DFT results

According to SevenNet-l3i5 (machine-learned potential), Hf12Te3S (P1) (remark: doubtful) has a mixing energy relative to Hf3Te and Hf3S in the I-4 structure of 0.540 meV per atom.